DFT results

compound & space group & theory & polycrystalline shear modulus in the Voigt-Reuss-Hill approximation [GPa] & aggregate Young's modulus Y (VRH) [GPa] & elastic stiffness coefficient c11 [GPa] & elastic stiffness coefficient c12 [GPa] & elastic stiffness coefficient c13 [GPa] & elastic stiffness coefficient c33 [GPa] \\
\hline
Al7As3P2Sb2 & R3m & PET-OMat-S (machine-learned potential) & 35.70 & 90.06 & 113.7 & 37.77 & 33.22 & 130.7 \\